Simulation summary

| Crystal | Symmetry | Case | Method | Remark | Result |
|---|---|---|---|---|---|
| atomic H adsorbed on Rh(111) precovered with 1.9 (MeCp) per nm² | - | 1.57 nm² cell | RPBE//rev-vdW-DF2 | the same calculation in rev-vdW-DF2 missed its lab check on clean surfaces; the clean surface's cell may differ in width | shift in adsorption energy vs. the clean surface (positive if weaker) 0.11 eV |
| SiF4 on freestanding 1L-WS2 | - | coverage 0.72 × 10¹⁴ cm⁻², molecular state | r2SCAN+rVV10 | not checked against measurements | energy of adsorption, negative when adsorption is favorable -0.25 eV |
| bare (111)-oriented copper surface | - | C atom (bonded to 3 H and Si) of intact adsorbed SiMe(NMe2)3, surface coverage 1.14 nm⁻² | r2SCAN ΔSCF on r2SCAN+rVV10 geometries | not checked against measurements; the hole is probably overscreened in this small cell | core-level C 1s binding-energy shift (relative to C bonded to 3 H and Si in gaseous SiMe(NMe2)3, after adding the adsorbate-free surface's work function) 0.07 eV; final-state (screening) part of the C 1s shift (relative to C bonded to 3 H and Si in gaseous SiMe(NMe2)3, after adding the adsorbate-free surface's work function) -1.94 eV |
| baddeleyite-type hafnium oxide | - | Y at the Hf position neighboring C at the O position, charge +2, at a 3-fold site of O, C1 symmetry, local vibrational mode: the 2nd highest of 2, mainly a stretch of O-C | r2SCAN | - | fractional contribution of the defect's carbon atom to the kinetic energy of the mode 0.62; mode kinetic energy fraction on O at 1.43 Å from the defect's C 0.28; mode kinetic energy fraction on O at 1.37 Å from the defect's C 0.03 |
| amorphous ternary oxide containing gallium and zinc in a mole ratio of 1 to 5 | - | O atom (neighbours Ga at 1.92 Å (which has 3 O), Zn at 1.92 Å (4 O), Zn at 2.11 Å (4 O), Zn at 2.16 Å (5 O); 2.72 Å from the defect) at an O vacancy holding one H (charge -1; as H on metal; the missing O was bonded to 1 Ga and 2 Zn; nearest metals Ga at 1.5 Å, Zn at 1.5 Å, Zn at 1.9 Å, Zn at 3.1 Å and Zn at 3.2 Å) | r2SCAN ΔSCF | not checked against measurements; a learned potential made the glass; it may ionize in a larger cell; metals trap two of the electrons, and in HSE06 such forms are almost never as stable as charge +1; without the cell's charged background, about 0.2 eV higher per unit of positive charge | O 1s binding energy relative to the average for oxygen in the defect-free film -0.42 eV |
| reaction Ta(NH3)Cp(CO)4* → TaCp(CO)4* + NH3* on N-terminated ε-TaN(10-11) | - | - | harmonic transition-state theory on r2SCAN+rVV10//rev-vdW-DF2 | the same calculation in rev-vdW-DF2 missed its lab check on barriers | log10(kf/s⁻¹) at 200 °C 5.3; log10(kf/s⁻¹) at 300 °C 6.8; log10(kf/s⁻¹) at 400 °C 7.8; log10 of the reverse rate constant in s⁻¹ at 300 °C, per site at unit coverages -4.0 |
| S diffusing along the Rh(111)/TiN(111) CSL interface (N termination) | - | commensurate 16:13 interface supercell, rotated 13.9°, TiN strained -0.4%/-0.4% | PBEsol | the same calculation in r2SCAN missed its lab check; an idealized interface | activation energy for diffusion along [-101] (including any defect formation energy) 1.50 eV; activation energy for diffusion along [1-21] (including any defect formation energy) 1.50 eV; change in diffusion activation energy from bulk to boundary (direction of lowest activation energy) -1.00 eV; lowest grain-boundary diffusion activation energy relative to bulk, including the segregation energy -2.02 eV |
| bare α-Al2O3(0001) | - | surface Al atom (bonded to 3 O, and to N of the adsorbate; 0.4 Å above the adsorbate-free surface's top heavy atom; Al-O 1.72 to 1.73 Å, Al-adsorbate N 1.99 Å) beside intact adsorbed Ta(NMe2)5, coverage 0.73 per nm² | r2SCAN on r2SCAN+rVV10 geometries | partly dissociated, with a bond stretched by over 18%; at best metastable, as a reacted form is lower | Bader charge on Al in the ground state 2.46 e; QTAIM charge of Al in the presence of the core hole, including the hole's charge 2.92 e |
| nickel monoaluminide (NiAl) | Pm-3m, #221 | bound He–vacancy pair, with the vacancy on the Al site,, He with 7 Al and 7 Ni neighbours, one Ni moved onto an Al site, vacancy formation included, He from He gas, removed Al referenced to the pure element | PBEsol on rescaled r2SCAN geometries | not checked against measurements | solution energy without ZPE correction 3.98 eV; impurity solution energy after r2SCAN zero-point correction 4.07 eV |
| Ir(111) with no preadsorbed species | - | band of the antisymmetric C-H stretch of CH3 bonded to Ir (2 modes per cell) at the reacting site after the step GaMe3 → GaMe2* + Me*, cell area 1.0 nm² | rev-vdW-DF2 | the product may have lower forms | mean internuclear distance r of the bonds taking part in the stretch 1.101 Å |
| amorphous mixed oxide of indium, gallium and zinc in the atomic proportions 1:1:2 | - | Ga atom (neighbours O at 1.89, 1.96 and 2.20 Å; H at 1.79 Å; nearest metal Ga at 2.83 Å; 1.79 Å from the defect) with the most spin in its sphere at an O vacancy holding one H (charge 0; as H on metal; the missing O was bonded to 1 In, 1 Ga and 1 Zn; nearest metals In at 2.0 Å, Zn at 2.2 Å, Ga at 2.4 Å, Zn at 3.1 Å and Zn at 3.2 Å) | LAK on r2SCAN geometries | not checked against measurements; a learned potential made the glass; it may ionize in a larger cell; the isotropic part lacks core polarization; this form is never the stable one in HSE06 | isotropic ⁶⁹Ga hyperfine interaction A_iso 3771 MHz; ⁶⁹Ga hyperfine tensor eigenvalue closest to zero 3712 MHz; ⁶⁹Ga hyperfine principal value (intermediate in magnitude) 3719 MHz; principal ⁶⁹Ga HFCC (largest in magnitude) 3884 MHz |
| amorphous ternary oxide containing gallium and zinc in a mole ratio of 5 to 1 | - | O atom (of a hydroxyl; neighbours Ga at 2.06 Å (which has 6 O), Zn at 2.07 Å (4 O), Ga at 2.25 Å (5 O); H at 0.971 Å; 0.97 Å from the defect) at interstitial H (charge +1; as a hydroxyl; nearest metals Ga at 2.3 Å, Zn at 2.3 Å, Ga at 2.6 Å, Ga at 2.7 Å and Ga at 2.8 Å) | r2SCAN | not checked against measurements; a learned potential made the glass; includes a lasting rearrangement of the glass; without the cell's charged background, about 0.2 eV higher per unit of positive charge; with the core hole its sign may differ | initial-state O 1s core-level shift (CLS) from the mean O binding energy in the defect-free film 0.65 eV; initial-state O 1s core-level binding energy shift relative to the same atom in the defect-free structure 1.25 eV |
| amorphous In-Zn oxide (In:Zn = 1:1) | - | In atom (with a share of the trapped electrons; neighbours O at 2.10, 2.13 and 2.24 Å; nearest metal In at 3.11 Å; 2.22 Å from the defect) at interstitial H (charge -1; as a hydroxyl; nearest metals In at 2.2 Å, Zn at 2.3 Å, Zn at 2.3 Å, Zn at 2.5 Å and Zn at 2.8 Å) | r2SCAN | such values missed their lab check, which had only other elements; a learned potential made the glass; it may ionize in a larger cell; metals trap two of the electrons, and in HSE06 such forms are almost never as stable as charge +1 | ¹¹⁵In NMR quadrupolar coupling parameter C_Q -265 MHz; ηQ 0.84 |
| hexagonal Al0.75Sc0.25N (layered, basal planes fixed flat) with site occupancies of 8.33% Be (cation) and 8.33% O (anion) | - | cell and ions relaxed to zero stress, single Al32Sc12Be4N44O4 SQS cell | LDA | not checked against measurements | a-axis lattice constant 3.332 Å; c lattice parameter 4.245 Å |
| Si3H8(ad) → SiH3SiHSiH3(ad) + H(ad) on Co/Si-terminated CoSi(100) precovered with PF3 at 4.3 × 10¹⁴ cm⁻² | - | surface cell area 1.17 nm² | rev-vdW-DF2 | this method missed its lab check on clean surfaces' barriers; the clean surface's value is doubtful; further bonds break past the saddle | TS energy shift, covered minus clean surface, gas-referenced 3.28 eV |
| Sn on Ga's site near the interface of amorphous SiO2 on amorphous InGaZnO4 (model 2) | - | 2.5 Å into the amorphous InGaZnO4 from interface 1, at a site bonded to 4 O, Fermi level at the VBM of amorphous InGaZnO4, against grey Sn and α-Ga | HSE06 | one site in one model; includes a wider rearrangement of the stack; a hybrid's energy for a metal is a doubtful reference; not checked against measurements | ΔHf (q = +1) -1.31 eV |
| an extra Sn atom in phosphosilicate glass with one P to eight Si | - | charge +2, mean over cells' lowest sites | r2SCAN | this method missed its lab check; the glass is a bond-switching model | d_min(Sn–X), X = any neighbouring atom 2.09 Å |
| Zn monomer at an A step (square microfacet) on Re(0001) | - | - | transition-state theory on RPBE with r2SCAN+rVV10's prefactor | the same calculation in r2SCAN+rVV10 missed its lab check on barriers | step-edge diffusion hop rate per path along the lower side of the step at 25 °C 600000 s⁻¹; step-edge diffusion hop rate per path along the lower side of the step at 100 °C 1.5e+07 s⁻¹; step-edge diffusion hop rate per path along the lower side of the step at 250 °C 6e+08 s⁻¹; step-edge diffusion hop rate per path along the lower side of the step at 400 °C 4.6e+09 s⁻¹ |
| diamond-cubic germanium | - | Ge vacancy neighboring substitutional In, M_tot = 1 μ_B at q = 0, M_tot = 0 μ_B at q = -1 | HISS | it has rearranged away from the named sites; the spin is unsure; such barriers missed their lab check, and real ones can be far lower | activation barrier for capture of a hole at charge -1, Marcus model 0.47 eV |
| Nb on Ta's site in amorphous Ta50N32O18 | - | mean over sites | RPBE on r2SCAN geometries | not checked against measurements; a learned potential made the glass | substitution energy relative to bulk Nb and bulk Ta -0.14 eV |
| a bilayer of ZrSSe (Se-Zr-S from the bottom) on SnS2 in AbC CbA stacking | - | sites lettered from the bottom, anions in capitals, strained to a common lattice | HSE06-D3(BJ) on r2SCAN+rVV10 geometries | not checked against measurements; sensitive to the layer spacing, which this method didn't relax | energy difference relative to the AbC AcB stacking configuration 106.42 meV per unit cell |
| lanthanum-doped wurtzite Zn0.67Mg0.33O (4.17% of the cation sites) with 2.08% compensating cation vacancies | - | cell and ions relaxed to zero stress, single Zn29Mg16La2O48 SQS cell | r2SCAN | not checked against measurements | stiffened longitudinal acoustic velocity along c 6.38 km/s |
| short-circuited RuAl(110)/Hf0.5Zr0.5O2(001)/RuAl(110) capacitor with a ferroelectric Pca2_1 film | - | 8 cation planes thick, ordered alloy, CsCl-type RuAl strained to fit the film, abrupt single-domain model, polarization counted from cubic fluorite, with 1/2 N added for each outermost cation at its top interface, at the bottom electrode | PBEsol on r2SCAN+rVV10 geometries | the same calculation in r2SCAN+rVV10 missed its lab check; includes any change in the interface's bonding | change in electron Schottky barrier height on polarization reversal (P away from minus toward the electrode) -0.06 eV |
| bixbyite indium oxide | - | Zn at the In position neighboring Ga at the In position, defect charge 0, S = 1/2, In positions (6 × O, d_avg = 2.18 Å) and (6 × O, d_avg = 2.19 Å), ~C1 point symmetry | DD-PBE0 on HSE06 geometries | a lower, rearranged state exists | summed spin population Σρ(Ga) -0.01 electrons; summed spin population Σρ(In) -0.02 electrons; summed spin population Σρ(O) 1.02 electrons; summed spin population Σρ(Zn) 0.00 electrons |